Calculated properties

Task: estimate the DFT-PBE result for Al$_2$NP (R3m, rhombohedral) ((0001) plane strained biaxially by +1.5%) (remark: without LO-TO splitting).
Answer: highest phonon wavenumber at q = 0 (without LO–TO splitting) 629 1/cm